DFT results

Within PET-MAD-S 1.6 (machine-learned potential), LaZnGa (space group No. 44) is found to have an elastic Debye temperature of 222.3 K.